Relaxed structures from a DFT study of Ti at the coincidence interface of Ir(111) with TiN(001)

They can include metastable forms and reference structures, such as a clean host or a free molecule. Learned potentials proposed many of the starting structures, and made any amorphous part.

A periodic cell (Ir95N44Ti45), relaxed in r2SCAN with the first 38 atoms held:
184
Lattice="-2.7187 9.4178 0 -10.8748 0 0 0.2571 1.3973 22.3014" pbc="T T T"
N -5.937 3.401 18.472
N -7.629 5.966 18.516
N -6.96 10.257 18.512
N -11.836 6.86 18.606
N -2.69 9.404 18.612
N -8.371 1.734 18.723
N -9.361 8.602 18.7
Ti -6.284 1.342 18.767
Ti -10.405 1.964 18.813
N -1.811 2.458 18.809
Ti -3.92 2.897 18.772
Ti -7.946 3.894 18.773
N -10.057 4.355 18.791
Ti -1.383 4.905 18.84
N -3.48 5.051 18.765
Ti -5.589 5.459 18.767
Ti -9.641 6.406 18.839
Ti -3.129 7.415 18.84
N -5.197 7.61 18.753
Ti -7.311 8.134 18.844
Ti -11.398 8.884 18.81
Ti -4.929 9.83 18.854
Ir -3.888 4.589 20.838
Ir -7.953 2.192 20.867
Ir -2.466 2.212 20.887
Ir -9.377 4.56 20.905
Ir -5.247 6.966 20.889
Ir -9.305 9.245 20.907
Ir -5.199 2.216 21.119
Ir -6.604 4.586 21.119
Ir -7.972 6.931 21.127
Ir -6.56 9.273 21.144
Ir -10.712 6.916 21.18
Ir -2.5 6.92 21.243
Ir -12.048 9.262 21.243
Ir -3.856 9.263 21.194
Ir -10.679 2.202 21.27
Ir -1.155 4.558 21.277
Ir -8.27 2.351 0.945
Ir -9.621 9.41 0.932
Ir -5.513 2.38 0.984
Ir -2.812 2.358 1.046
Ir -9.617 4.711 1.039
Ir -6.871 4.725 0.996
Ir -4.181 4.727 1.008
Ir -8.254 7.07 1.015
Ir -5.518 7.095 1.042
Ir -6.873 9.46 1.006
Ir -10.937 2.373 1.125
Ir -1.429 4.713 1.145
Ir -10.955 7.091 1.09
Ir -2.789 7.061 1.13
Ir -12.308 9.445 1.114
Ir -4.161 9.423 1.089
Ir -6.878 1.585 3.188
Ir -4.189 1.58 3.236
Ir -1.46 1.585 3.246
Ir -8.233 3.929 3.224
Ir -5.538 3.932 3.217
Ir -6.892 6.29 3.215
Ir -8.255 8.651 3.209
Ir -9.571 1.585 3.303
Ir -10.927 3.933 3.314
Ir -2.825 3.927 3.263
Ir -12.297 6.276 3.287
Ir -9.59 6.3 3.271
Ir -4.186 6.283 3.259
Ir -5.541 8.646 3.254
Ir -2.787 8.645 3.284
Ir -10.945 8.658 3.286
Ir -2.804 0.793 5.436
Ir -4.184 3.137 5.448
Ir -5.547 5.502 5.449
Ir -2.797 5.503 5.445
Ir -4.157 7.856 5.438
Ir -10.94 0.798 5.484
Ir -5.563 0.804 5.467
Ir -9.583 3.148 5.531
Ir -6.903 3.144 5.481
Ir -1.437 3.154 5.465
Ir -10.943 5.515 5.533
Ir -8.256 5.5 5.502
Ir -12.302 7.876 5.509
Ir -9.614 7.869 5.523
Ir -6.918 7.867 5.458
Ir -8.247 0.795 5.554
Ir -2.796 2.357 7.622
Ir -4.178 4.703 7.613
Ir -5.538 7.083 7.611
Ir -2.804 7.073 7.632
Ir -4.157 9.406 7.611
Ir -6.896 9.452 7.622
Ir -10.949 2.355 7.66
Ir -5.539 2.377 7.678
Ir -6.879 4.73 7.688
Ir -1.457 4.745 7.655
Ir -8.259 7.063 7.719
Ir -8.221 2.366 7.83
Ir -9.56 4.706 7.812
Ir -10.965 7.103 7.802
Ti -12.309 9.437 7.791
Ir -9.605 9.427 7.793
Ir -4.142 1.554 9.826
Ir -1.431 1.561 9.83
Ir -5.489 3.936 9.849
Ir -2.794 3.931 9.828
Ir -4.191 6.275 9.819
Ir -5.557 8.619 9.814
Ir -9.663 1.545 9.933
Ir -11.026 3.903 9.867
Ir -6.857 6.292 9.864
Ir -1.535 6.27 9.874
Ir -8.215 8.632 9.921
Ir -2.862 8.633 9.867
Ir -11.028 8.633 10.132
Ir -6.837 1.539 10.183
Ir -8.254 3.901 10.243
Ir -9.64 6.272 10.232
Ti -1.741 2.675 12.127
Ti -3.433 5.126 12.105
Ti -5.136 7.564 12.124
N -6.326 1.287 12.321
Ti -8.455 1.716 12.299
Ti -5.853 3.339 12.276
Ti -10.192 4.257 12.291
Ti -7.626 5.981 12.286
Ti -11.918 6.884 12.297
Ti -9.362 8.558 12.282
N -11.46 8.949 12.336
Ti -2.788 9.557 12.304
Ti -6.802 10.102 12.25
N -8.045 3.849 12.371
N -9.746 6.403 12.369
N -10.546 2.193 12.545
N -7.229 8.057 12.515
N -4.799 9.828 12.534
N -3.808 3.005 12.552
N -1.376 4.705 12.595
N -5.514 5.533 12.556
N -3.09 7.232 12.566
Ti -6.302 1.266 14.44
N -5.921 3.401 14.43
N -7.65 5.964 14.445
N -9.38 8.549 14.434
N -6.905 10.249 14.432
N -8.405 1.703 14.451
Ti -10.529 2.127 14.54
Ti -3.76 2.947 14.468
Ti -8.058 3.854 14.456
N -10.134 4.287 14.519
Ti -1.358 4.739 14.535
Ti -5.515 5.508 14.473
Ti -9.759 6.413 14.465
N -11.86 6.843 14.472
Ti -3.092 7.303 14.494
N -5.167 7.68 14.547
Ti -7.262 8.106 14.466
Ti -11.492 8.968 14.48
N -2.71 9.412 14.467
Ti -4.804 9.833 14.499
N -1.731 2.552 14.584
N -3.446 5.114 14.585
Ti -5.924 3.378 16.538
N -6.305 1.272 16.57
Ti -8.391 1.693 16.574
N -3.818 2.977 16.633
N -8.035 3.836 16.578
N -5.537 5.55 16.631
Ti -7.661 6.027 16.576
N -9.743 6.425 16.607
Ti -11.825 6.877 16.61
N -7.277 8.111 16.631
Ti -9.373 8.587 16.563
N -11.466 8.987 16.615
Ti -2.726 9.408 16.615
Ti -6.91 10.202 16.577
N -10.507 2.147 16.697
Ti -1.722 2.561 16.744
Ti -10.133 4.255 16.68
N -1.346 4.682 16.72
Ti -3.444 5.131 16.69
N -3.091 7.255 16.68
Ti -5.183 7.665 16.659
N -4.82 9.811 16.67

A periodic cell (Ir95N44Ti45), relaxed in r2SCAN with the first 38 atoms held:
184
Lattice="-2.7187 9.4178 0 -10.8748 0 0 0.2571 1.3973 22.3014" pbc="T T T"
N -5.937 3.401 18.472
N -7.629 5.966 18.516
N -6.96 10.257 18.512
N -11.836 6.86 18.606
N -2.69 9.404 18.612
N -8.371 1.734 18.723
N -9.361 8.602 18.7
Ti -6.284 1.342 18.767
Ti -10.405 1.964 18.813
N -1.811 2.458 18.809
Ti -3.92 2.897 18.772
Ti -7.946 3.894 18.773
N -10.057 4.355 18.791
Ti -1.383 4.905 18.84
N -3.48 5.051 18.765
Ti -5.589 5.459 18.767
Ti -9.641 6.406 18.839
Ti -3.129 7.415 18.84
N -5.197 7.61 18.753
Ti -7.311 8.134 18.844
Ti -11.398 8.884 18.81
Ti -4.929 9.83 18.854
Ir -3.888 4.589 20.838
Ir -7.953 2.192 20.867
Ir -2.466 2.212 20.887
Ir -9.377 4.56 20.905
Ir -5.247 6.966 20.889
Ir -9.305 9.245 20.907
Ir -5.199 2.216 21.119
Ir -6.604 4.586 21.119
Ir -7.972 6.931 21.127
Ir -6.56 9.273 21.144
Ir -10.712 6.916 21.18
Ir -2.5 6.92 21.243
Ir -12.048 9.262 21.243
Ir -3.856 9.263 21.194
Ir -10.679 2.202 21.27
Ir -1.155 4.558 21.277
Ir -8.274 2.349 0.945
Ir -9.627 9.412 0.934
Ir -5.517 2.379 0.982
Ir -2.818 2.357 1.038
Ir -9.625 4.709 1.035
Ir -6.875 4.723 0.998
Ir -4.183 4.727 1.017
Ir -8.257 7.071 1.013
Ir -5.523 7.093 1.041
Ir -6.877 9.461 1.007
Ir -10.945 2.372 1.133
Ir -1.429 4.709 1.14
Ir -10.96 7.09 1.093
Ir -2.794 7.062 1.135
Ir -12.313 9.448 1.11
Ir -4.166 9.429 1.09
Ir -6.898 1.581 3.21
Ir -4.191 1.584 3.237
Ir -8.231 3.937 3.199
Ir -5.548 3.928 3.217
Ir -2.844 3.934 3.24
Ir -6.899 6.292 3.216
Ir -8.259 8.649 3.204
Ir -9.586 1.594 3.306
Ir -1.45 1.579 3.27
Ir -10.936 3.935 3.32
Ir -12.301 6.282 3.304
Ir -9.596 6.294 3.27
Ir -4.195 6.281 3.261
Ir -5.55 8.647 3.252
Ir -2.799 8.629 3.268
Ir -10.953 8.657 3.284
Ir -2.816 0.798 5.437
Ir -4.183 3.148 5.448
Ir -5.56 5.491 5.448
Ir -2.805 5.501 5.45
Ir -4.171 7.856 5.435
Ir -8.249 0.805 5.536
Ir -5.568 0.807 5.465
Ir -0.076 0.818 5.493
Ir -6.918 3.148 5.476
Ir -1.439 3.148 5.479
Ir -10.952 5.506 5.538
Ir -8.264 5.497 5.493
Ir -12.316 7.869 5.51
Ir -9.617 7.862 5.517
Ir -6.92 7.865 5.452
Ir -9.604 3.153 5.558
Ir -2.816 2.35 7.621
Ir -4.171 4.723 7.615
Ir -5.561 7.064 7.609
Ir -2.833 7.094 7.641
Ir -6.912 9.448 7.616
Ir -4.179 9.421 7.613
Ti -10.973 2.368 7.723
Ir -5.549 2.379 7.671
Ir -6.906 4.714 7.684
Ir -1.451 4.705 7.659
Ir -8.253 7.081 7.709
Ir -12.34 9.448 7.718
Ir -8.223 2.376 7.842
Ir -9.591 4.729 7.821
Ir -10.949 7.063 7.808
Ir -9.623 9.426 7.781
Ir -4.173 1.549 9.824
Ir -1.461 1.573 9.84
Ir -5.501 3.933 9.844
Ir -2.8 3.914 9.831
Ir -4.204 6.287 9.816
Ir -5.582 8.618 9.805
Ir -9.682 1.548 9.915
Ir -11.049 3.899 9.891
Ir -6.881 6.283 9.862
Ir -1.558 6.268 9.868
Ir -8.24 8.634 9.907
Ir -2.898 8.65 9.86
Ir -6.846 1.54 10.189
Ir -8.289 3.878 10.242
Ir -9.664 6.275 10.244
Ir -11.063 8.634 10.163
Ti -3.427 5.135 12.1
Ti -5.121 7.572 12.111
Ti -1.719 2.684 12.175
Ti -6.796 10.097 12.248
N -6.321 1.285 12.325
Ti -8.451 1.726 12.326
Ti -5.839 3.337 12.272
Ti -10.172 4.248 12.314
Ti -7.62 5.983 12.284
Ti -11.903 6.863 12.297
Ti -9.369 8.557 12.262
N -11.466 8.958 12.329
Ti -2.783 9.53 12.306
N -8.036 3.854 12.369
N -9.738 6.403 12.375
N -10.532 2.18 12.545
N -3.805 3.01 12.55
N -7.221 8.058 12.517
N -4.796 9.823 12.529
N -1.361 4.711 12.587
N -5.504 5.537 12.555
N -3.078 7.225 12.573
Ti -6.294 1.261 14.439
N -8.399 1.702 14.45
N -5.916 3.403 14.43
N -7.642 5.964 14.445
N -9.378 8.55 14.434
N -6.9 10.249 14.431
Ti -10.525 2.12 14.542
Ti -3.759 2.949 14.467
Ti -8.047 3.858 14.459
N -10.127 4.284 14.518
Ti -1.352 4.736 14.541
Ti -5.511 5.512 14.47
Ti -9.753 6.416 14.467
N -11.853 6.842 14.472
Ti -3.087 7.302 14.496
N -5.163 7.68 14.548
Ti -7.258 8.104 14.463
Ti -11.484 8.962 14.479
N -2.707 9.409 14.471
Ti -4.802 9.832 14.495
N -1.725 2.552 14.571
N -3.439 5.113 14.588
Ti -5.92 3.377 16.539
N -6.303 1.272 16.57
Ti -8.388 1.696 16.57
N -3.816 2.976 16.633
N -8.032 3.836 16.58
N -5.534 5.55 16.631
Ti -7.657 6.026 16.577
N -9.74 6.425 16.607
Ti -11.821 6.875 16.611
N -7.275 8.111 16.631
Ti -9.369 8.586 16.567
N -11.463 8.987 16.613
Ti -2.724 9.407 16.616
Ti -6.906 10.202 16.577
N -10.503 2.145 16.697
Ti -1.72 2.559 16.741
Ti -10.128 4.255 16.677
N -1.344 4.683 16.718
Ti -3.443 5.131 16.69
N -3.089 7.255 16.681
Ti -5.181 7.666 16.662
N -4.818 9.811 16.669

A periodic cell (Ir95N44Ti45), relaxed in r2SCAN with the first 38 atoms held:
184
Lattice="-2.7187 9.4178 0 -10.8748 0 0 0.2571 1.3973 22.3014" pbc="T T T"
N -5.937 3.401 18.472
N -7.629 5.966 18.516
N -6.96 10.257 18.512
N -11.836 6.86 18.606
N -2.69 9.404 18.612
N -8.371 1.734 18.723
N -9.361 8.602 18.7
Ti -6.284 1.342 18.767
Ti -10.405 1.964 18.813
N -1.811 2.458 18.809
Ti -3.92 2.897 18.772
Ti -7.946 3.894 18.773
N -10.057 4.355 18.791
Ti -1.383 4.905 18.84
N -3.48 5.051 18.765
Ti -5.589 5.459 18.767
Ti -9.641 6.406 18.839
Ti -3.129 7.415 18.84
N -5.197 7.61 18.753
Ti -7.311 8.134 18.844
Ti -11.398 8.884 18.81
Ti -4.929 9.83 18.854
Ir -3.888 4.589 20.838
Ir -7.953 2.192 20.867
Ir -2.466 2.212 20.887
Ir -9.377 4.56 20.905
Ir -5.247 6.966 20.889
Ir -9.305 9.245 20.907
Ir -5.199 2.216 21.119
Ir -6.604 4.586 21.119
Ir -7.972 6.931 21.127
Ir -6.56 9.273 21.144
Ir -10.712 6.916 21.18
Ir -2.5 6.92 21.243
Ir -12.048 9.262 21.243
Ir -3.856 9.263 21.194
Ir -10.679 2.202 21.27
Ir -1.155 4.558 21.277
Ir -8.267 2.353 0.949
Ir -9.616 9.414 0.935
Ir -5.512 2.383 0.984
Ir -2.814 2.361 1.04
Ir -9.616 4.712 1.044
Ir -6.868 4.724 0.994
Ir -4.179 4.729 1.01
Ir -8.251 7.071 1.013
Ir -5.519 7.096 1.042
Ir -6.872 9.465 1.008
Ir -10.939 2.376 1.123
Ir -1.428 4.707 1.14
Ir -10.95 7.091 1.087
Ir -2.785 7.058 1.132
Ir -12.305 9.449 1.107
Ir -4.162 9.43 1.091
Ir -6.884 1.583 3.215
Ir -4.186 1.584 3.237
Ir -8.232 3.934 3.228
Ir -5.539 3.935 3.219
Ir -6.883 6.298 3.204
Ir -8.248 8.649 3.211
Ir -9.57 1.579 3.278
Ir -1.442 1.583 3.265
Ir -10.924 3.945 3.314
Ir -2.82 3.93 3.263
Ir -12.304 6.299 3.281
Ir -9.585 6.296 3.27
Ir -4.185 6.283 3.257
Ir -10.937 8.649 3.279
Ir -5.541 8.648 3.252
Ir -2.79 8.648 3.277
Ir -2.805 0.797 5.433
Ir -2.792 5.505 5.441
Ir -4.161 7.845 5.432
Ir -10.941 0.808 5.471
Ir -8.227 0.801 5.529
Ir -5.554 0.807 5.476
Ir -9.58 3.163 5.524
Ir -6.907 3.157 5.498
Ir -4.186 3.156 5.453
Ir -1.432 3.162 5.462
Ir -10.935 5.513 5.533
Ir -8.26 5.496 5.511
Ir -5.557 5.505 5.453
Ir -12.296 7.875 5.504
Ir -9.6 7.852 5.523
Ir -6.914 7.866 5.46
Ir -2.798 2.36 7.62
Ir -4.159 4.728 7.615
Ir -1.442 4.72 7.644
Ir -5.541 7.092 7.611
Ir -2.799 7.071 7.633
Ir -4.174 9.402 7.61
Ir -6.883 9.48 7.625
Ir -10.945 2.387 7.658
Ir -5.539 2.383 7.691
Ir -6.905 4.717 7.707
Ir -8.274 7.054 7.743
Ir -12.324 9.46 7.71
Ir -8.229 2.393 7.821
Ir -10.945 7.074 7.793
Ir -9.585 9.405 7.778
Ti -9.577 4.731 7.852
Ir -4.131 1.572 9.836
Ir -1.432 1.576 9.835
Ir -2.786 3.931 9.832
Ir -4.175 6.287 9.816
Ir -5.553 8.633 9.812
Ir -2.867 8.645 9.845
Ir -9.65 1.57 9.912
Ir -11.015 3.912 9.894
Ir -5.467 3.949 9.858
Ir -6.845 6.294 9.864
Ir -1.514 6.259 9.864
Ir -8.205 8.646 9.92
Ir -6.811 1.548 10.18
Ir -8.201 3.888 10.198
Ir -9.624 6.327 10.191
Ir -11.043 8.655 10.18
Ti -1.742 2.666 12.131
Ti -3.433 5.126 12.104
Ti -5.129 7.565 12.121
N -6.33 1.29 12.319
Ti -8.463 1.733 12.279
Ti -5.847 3.343 12.287
Ti -10.172 4.264 12.281
Ti -7.629 5.979 12.295
Ti -11.903 6.864 12.29
Ti -9.364 8.556 12.281
N -11.466 8.952 12.33
Ti -2.791 9.546 12.268
Ti -6.805 10.099 12.257
N -8.056 3.856 12.369
N -9.743 6.387 12.367
N -7.231 8.059 12.511
N -4.799 9.824 12.537
N -10.557 2.195 12.562
N -3.809 3.003 12.555
N -1.371 4.701 12.592
N -5.508 5.533 12.556
N -3.081 7.223 12.568
Ti -6.308 1.266 14.44
N -8.407 1.704 14.449
N -5.921 3.402 14.43
N -7.648 5.963 14.445
N -9.382 8.548 14.432
N -6.904 10.247 14.433
Ti -10.525 2.123 14.537
Ti -3.759 2.944 14.472
Ti -8.061 3.855 14.466
N -10.133 4.286 14.526
Ti -1.353 4.734 14.535
Ti -5.517 5.508 14.474
Ti -9.758 6.411 14.477
N -11.857 6.839 14.472
Ti -3.086 7.301 14.49
N -5.166 7.678 14.545
Ti -7.262 8.104 14.466
Ti -11.492 8.968 14.474
N -2.708 9.41 14.465
Ti -4.8 9.83 14.497
N -1.731 2.549 14.585
N -3.443 5.11 14.589
Ti -5.924 3.377 16.538
N -6.306 1.272 16.57
Ti -8.391 1.695 16.576
N -3.817 2.975 16.634
N -8.036 3.834 16.583
N -5.536 5.549 16.631
Ti -7.662 6.027 16.574
N -9.743 6.424 16.611
Ti -11.824 6.876 16.61
N -7.277 8.111 16.63
Ti -9.372 8.587 16.562
N -11.467 8.987 16.61
Ti -2.724 9.404 16.62
Ti -6.911 10.199 16.576
N -10.507 2.145 16.7
Ti -1.721 2.559 16.745
Ti -10.133 4.254 16.684
N -1.345 4.682 16.72
Ti -3.444 5.132 16.688
N -3.09 7.255 16.679
Ti -5.182 7.665 16.659
N -4.819 9.809 16.67

A slab (Ir95N44Ti45), relaxed in r2SCAN with the first 38 atoms held:
184
Lattice="-2.7187 9.4178 0 -10.8748 0 0 0 0 32.82" pbc="T T F"
N -5.937 3.401 12.62
N -4.242 0.839 12.66
N -7.629 5.966 12.664
N -11.836 6.86 12.755
N -9.361 8.602 12.848
N -13.565 9.404 12.761
Ti -6.284 1.342 12.916
N -8.371 1.734 12.872
Ti -3.92 2.897 12.92
Ti -7.946 3.894 12.921
N -10.057 4.355 12.94
N -3.48 5.051 12.913
Ti -5.589 5.459 12.915
N -5.197 7.61 12.901
Ti -2.211 0.412 13.002
Ti -10.405 1.964 12.961
N -1.811 2.458 12.957
Ti -12.258 4.905 12.988
Ti -9.641 6.406 12.987
Ti -3.129 7.415 12.988
Ti -7.311 8.134 12.992
Ti -11.398 8.884 12.959
Ir -7.953 2.192 15.015
Ir -2.466 2.212 15.036
Ir -3.888 4.589 14.987
Ir -5.247 6.966 15.037
Ir -9.377 4.56 15.053
Ir -9.305 9.245 15.056
Ir -5.199 2.216 15.267
Ir -6.604 4.586 15.267
Ir -10.712 6.916 15.329
Ir -7.972 6.931 15.275
Ir -6.56 9.273 15.293
Ir -3.856 9.263 15.343
Ir -10.679 2.202 15.418
Ir -12.03 4.558 15.425
Ir -2.5 6.92 15.391
Ir -12.048 9.262 15.391
N -2.087 0.414 6.53
N -6.296 1.27 6.501
N -10.503 2.13 6.549
N -3.81 2.98 6.518
N -8.035 3.838 6.512
N -5.548 5.545 6.509
N -9.761 6.402 6.523
N -3.079 7.258 6.536
N -7.281 8.115 6.506
N -11.49 8.976 6.527
Ti -5.921 3.41 6.643
N -12.224 4.689 6.552
Ti -4.182 0.845 6.651
Ti -8.407 1.702 6.686
Ti -1.714 2.557 6.71
Ti -10.137 4.262 6.707
Ti -3.439 5.114 6.699
Ti -7.662 5.97 6.65
Ti -11.859 6.83 6.688
Ti -5.176 7.68 6.683
Ti -9.388 8.549 6.671
Ti -13.588 9.407 6.689
N -4.193 0.839 8.61
Ti -6.3 1.262 8.638
N -5.923 3.408 8.592
Ti -8.03 3.841 8.649
Ti -5.545 5.554 8.646
N -7.653 5.976 8.61
N -11.856 6.834 8.649
Ti -7.28 8.115 8.639
N -9.382 8.543 8.644
Ti -2.094 0.405 8.669
N -8.4 1.696 8.658
Ti -10.503 2.126 8.705
N -1.719 2.55 8.703
Ti -3.815 2.978 8.655
N -10.13 4.267 8.693
Ti -12.226 4.69 8.708
N -3.447 5.121 8.681
Ti -9.752 6.412 8.663
Ti -3.084 7.263 8.682
N -5.182 7.691 8.663
Ti -11.485 8.973 8.673
N -13.585 9.401 8.651
Ti -4.189 0.824 10.708
Ti -8.388 1.71 10.732
Ti -5.922 3.41 10.676
Ti -7.658 5.992 10.711
Ti -11.842 6.848 10.745
Ti -9.366 8.562 10.72
Ti -2.726 9.398 10.749
N -2.1 0.399 10.814
N -6.306 1.267 10.756
N -10.501 2.132 10.847
Ti -1.73 2.542 10.841
N -3.815 2.976 10.778
N -8.036 3.837 10.771
Ti -10.124 4.276 10.811
Ti -3.45 5.105 10.776
N -5.542 5.547 10.769
N -9.746 6.416 10.8
N -3.092 7.26 10.819
Ti -5.193 7.664 10.75
N -7.281 8.115 10.781
N -11.469 8.98 10.799
N -12.222 4.688 10.858
Ir -6.648 1.389 17.383
Ir -8.014 3.748 17.402
Ir -5.257 3.779 17.438
Ir -3.902 1.44 17.463
Ir -1.193 1.407 17.544
Ir -2.566 3.757 17.486
Ir -9.366 6.102 17.48
Ir -6.617 6.118 17.453
Ir -3.928 6.128 17.462
Ir -10.706 8.481 17.537
Ir -7.996 8.462 17.467
Ir -5.262 8.491 17.495
Ir -9.337 1.423 17.552
Ir -10.693 3.769 17.579
Ir -12.056 6.106 17.585
Ir -2.543 8.456 17.578
Ir -5.264 0.637 19.642
Ir -10.711 0.634 19.717
Ir -7.972 0.625 19.716
Ir -2.566 0.627 19.712
Ir -9.326 2.978 19.742
Ir -6.628 2.974 19.654
Ir -3.924 2.984 19.696
Ir -1.202 2.979 19.721
Ir -10.689 5.322 19.74
Ir -7.981 5.331 19.669
Ir -5.276 5.332 19.681
Ir -2.569 5.332 19.713
Ir -12.05 7.69 19.744
Ir -9.337 7.691 19.706
Ir -6.633 7.694 19.677
Ir -3.926 7.686 19.716
Ir -10.704 2.205 21.948
Ir -7.981 2.186 21.939
Ir -5.277 2.2 21.925
Ir -2.555 2.191 21.924
Ir -6.629 4.547 21.931
Ir -12.069 4.556 21.944
Ir -9.339 4.552 21.948
Ir -3.915 4.553 21.925
Ir -7.996 6.906 21.94
Ir -5.279 6.909 21.923
Ir -2.54 6.908 21.941
Ir -12.057 9.261 21.946
Ir -9.347 9.254 21.933
Ir -6.638 9.262 21.925
Ir -3.907 9.256 21.934
Ir -10.699 6.914 21.951
Ir -9.338 1.39 24.146
Ir -6.639 1.391 24.14
Ir -3.921 1.412 24.131
Ir -1.191 1.411 24.132
Ir -7.973 3.734 24.142
Ir -2.568 3.741 24.133
Ir -10.721 3.79 24.141
Ir -5.26 3.784 24.14
Ir -12.054 6.136 24.147
Ir -6.637 6.119 24.136
Ir -3.91 6.118 24.133
Ir -8.006 8.484 24.142
Ir -5.276 8.475 24.125
Ir -2.536 8.47 24.139
Ir -9.356 6.138 24.154
Ti -10.705 8.475 24.219
Ir -10.699 0.618 26.304
Ir -7.992 0.603 26.324
Ir -5.285 0.612 26.312
Ir -2.554 0.619 26.297
Ir -9.355 2.993 26.3
Ir -6.624 2.985 26.309
Ir -3.921 2.973 26.307
Ir -1.194 2.981 26.299
Ir -7.986 5.314 26.302
Ir -5.274 5.34 26.309
Ir -2.558 5.322 26.3
Ir -10.709 5.353 26.317
Ir -12.053 7.698 26.32
Ir -9.368 7.702 26.323
Ir -6.623 7.685 26.3
Ir -3.926 7.688 26.297

A slab (Ir95N44Ti45), relaxed in r2SCAN with the first 38 atoms held:
184
Lattice="-2.7187 9.4178 0 -10.8748 0 0 0 0 32.82" pbc="T T F"
N -5.937 3.401 12.62
N -4.242 0.839 12.66
N -7.629 5.966 12.664
N -11.836 6.86 12.755
N -9.361 8.602 12.848
N -13.565 9.404 12.761
Ti -6.284 1.342 12.916
N -8.371 1.734 12.872
Ti -3.92 2.897 12.92
Ti -7.946 3.894 12.921
N -10.057 4.355 12.94
N -3.48 5.051 12.913
Ti -5.589 5.459 12.915
N -5.197 7.61 12.901
Ti -2.211 0.412 13.002
Ti -10.405 1.964 12.961
N -1.811 2.458 12.957
Ti -12.258 4.905 12.988
Ti -9.641 6.406 12.987
Ti -3.129 7.415 12.988
Ti -7.311 8.134 12.992
Ti -11.398 8.884 12.959
Ir -7.953 2.192 15.015
Ir -2.466 2.212 15.036
Ir -3.888 4.589 14.987
Ir -5.247 6.966 15.037
Ir -9.377 4.56 15.053
Ir -9.305 9.245 15.056
Ir -5.199 2.216 15.267
Ir -6.604 4.586 15.267
Ir -10.712 6.916 15.329
Ir -7.972 6.931 15.275
Ir -6.56 9.273 15.293
Ir -3.856 9.263 15.343
Ir -10.679 2.202 15.418
Ir -12.03 4.558 15.425
Ir -2.5 6.92 15.391
Ir -12.048 9.262 15.391
N -2.088 0.414 6.53
N -6.297 1.271 6.501
N -10.504 2.131 6.549
N -3.811 2.98 6.518
N -8.036 3.838 6.512
N -5.548 5.546 6.509
N -9.761 6.402 6.523
N -3.08 7.258 6.536
N -7.281 8.116 6.506
N -11.49 8.977 6.527
Ti -5.922 3.41 6.642
N -12.224 4.689 6.553
Ti -4.182 0.845 6.651
Ti -8.407 1.703 6.686
Ti -1.715 2.557 6.711
Ti -10.138 4.263 6.707
Ti -3.44 5.114 6.699
Ti -7.663 5.97 6.65
Ti -11.859 6.83 6.688
Ti -5.176 7.681 6.683
Ti -9.389 8.549 6.671
Ti -13.588 9.407 6.689
N -4.194 0.839 8.61
Ti -6.3 1.263 8.638
N -5.924 3.409 8.592
Ti -8.03 3.841 8.649
Ti -5.546 5.554 8.646
N -7.653 5.977 8.61
N -11.857 6.834 8.649
Ti -7.281 8.116 8.639
N -9.383 8.544 8.644
Ti -2.094 0.406 8.669
N -8.401 1.697 8.658
Ti -10.503 2.127 8.705
N -1.72 2.55 8.704
Ti -3.816 2.978 8.654
N -10.131 4.267 8.693
Ti -12.227 4.69 8.708
N -3.448 5.122 8.681
Ti -9.753 6.413 8.662
Ti -3.084 7.263 8.682
N -5.182 7.691 8.663
Ti -11.485 8.974 8.673
N -13.586 9.401 8.651
Ti -4.19 0.824 10.708
Ti -8.388 1.711 10.732
Ti -5.923 3.41 10.676
Ti -7.658 5.993 10.71
Ti -11.843 6.849 10.745
Ti -9.367 8.563 10.72
Ti -2.726 9.399 10.749
N -2.1 0.399 10.814
N -6.307 1.267 10.756
N -10.501 2.133 10.847
Ti -1.73 2.543 10.841
N -3.815 2.976 10.778
N -8.037 3.837 10.771
Ti -10.124 4.277 10.811
Ti -3.45 5.105 10.776
N -5.543 5.547 10.769
N -9.746 6.417 10.8
N -3.092 7.261 10.819
Ti -5.193 7.665 10.75
N -7.282 8.115 10.782
N -11.47 8.98 10.799
N -12.223 4.689 10.858
Ir -6.646 1.39 17.386
Ir -8.015 3.749 17.398
Ir -5.255 3.779 17.436
Ir -6.615 6.119 17.449
Ir -3.898 1.443 17.458
Ir -2.564 3.758 17.486
Ir -9.366 6.105 17.484
Ir -3.927 6.128 17.462
Ir -10.704 8.484 17.534
Ir -7.995 8.465 17.469
Ir -5.263 8.491 17.495
Ir -9.339 1.425 17.56
Ir -1.194 1.406 17.55
Ir -10.691 3.768 17.574
Ir -12.056 6.108 17.586
Ir -2.541 8.456 17.579
Ir -6.624 2.978 19.648
Ir -10.7 0.627 19.731
Ir -7.967 0.629 19.716
Ir -5.271 0.631 19.657
Ir -2.566 0.63 19.711
Ir -9.326 2.985 19.738
Ir -3.923 2.988 19.692
Ir -1.202 2.982 19.716
Ir -10.689 5.34 19.748
Ir -7.978 5.333 19.666
Ir -5.278 5.332 19.68
Ir -2.569 5.332 19.714
Ir -12.049 7.685 19.743
Ir -9.334 7.691 19.712
Ir -6.63 7.69 19.675
Ir -3.929 7.682 19.711
Ir -10.709 2.203 21.939
Ir -7.975 2.191 21.936
Ir -5.275 2.198 21.925
Ir -2.554 2.204 21.923
Ir -9.335 4.538 21.918
Ir -6.629 4.548 21.931
Ir -12.063 4.56 21.941
Ir -3.918 4.554 21.928
Ir -7.987 6.9 21.942
Ir -5.282 6.909 21.923
Ir -2.546 6.906 21.938
Ir -12.073 9.274 21.918
Ir -9.337 9.256 21.937
Ir -6.625 9.27 21.897
Ir -3.912 9.256 21.926
Ir -10.696 6.909 21.958
Ir -9.349 1.413 24.137
Ir -6.626 1.392 24.149
Ir -3.912 1.405 24.116
Ir -1.197 1.402 24.134
Ir -10.702 3.768 24.128
Ir -7.993 3.761 24.138
Ir -5.275 3.762 24.146
Ir -2.552 3.769 24.136
Ir -6.642 6.124 24.148
Ir -3.919 6.125 24.138
Ir -5.284 8.482 24.12
Ir -2.547 8.483 24.119
Ir -12.058 6.129 24.156
Ir -9.345 6.143 24.198
Ir -10.684 8.462 24.196
Ir -8.01 8.46 24.193
Ir -10.7 0.616 26.3
Ir -2.568 0.628 26.3
Ir -7.984 0.65 26.314
Ir -5.281 0.656 26.311
Ir -9.361 3.011 26.314
Ir -6.624 2.958 26.327
Ir -3.905 2.988 26.309
Ir -1.203 2.967 26.306
Ir -10.734 5.321 26.31
Ir -7.963 5.332 26.317
Ir -5.278 5.335 26.314
Ir -2.549 5.327 26.314
Ir -12.102 7.675 26.306
Ir -6.599 7.662 26.308
Ir -3.912 7.695 26.312
Ti -9.344 7.692 26.396
